Simulation summary

Calculations on Sn-substituted perovskite SrZrO₃ (4 Sn on Zr sites per 8 formula units) (one stress-free quasi-random supercell, space group: P1̄, pseudocubic axes: a ≤ b ≤ c, single domain, temperature: 0 K, strain: fixed) with PBEsol (remark: not checked against measurements) yield a ΔD/(ε0 ΔE) along a between E = ±1 MV/cm of 25.1, a Pa(1 MV/cm) − Pa(0) of 2.13 μC cm⁻² and an energy stored per unit volume at 1 MV/cm in the a direction of 1.06 J/cm³.